With self-consistent phonons (a learned potential corrected by PBEsol, on DFT's structure as the potential relaxed it when warm), we obtain for LiSbTe2 in R-3m (temperature: 600) a static frequency of the softest superlattice mode at 600 K from SCPH using an interatomic potential corrected to PBEsol of 17 cm-1, a static frequency of the softest cell-doubling phonon at 600 K (SCPH, PBEsol-corrected potential) of 23 cm-1, a lowest optical phonon frequency at Γ in the static limit at 600 K from SCPH with a PBEsol-corrected interatomic potential of 64 cm-1, a static frequency of the lowest zone-centre optic mode, provided it is polar, at 600 K from SCPH using a potential corrected to PBEsol of 64 cm-1, a 600 K anharmonicity metric σ computed by SCPH with a machine-learned force field corrected to PBEsol of 0.49 and a volume per atom at 600 K (SCPH, PBEsol-corrected ML potential) of 28.48 Å³/atom.